Crystal; Symmetry; Theory; ΔH_f [eV atom⁻¹]
TaTcO₄; I4₁md, tetragonal; hybrid DFT (HSE06); -2.28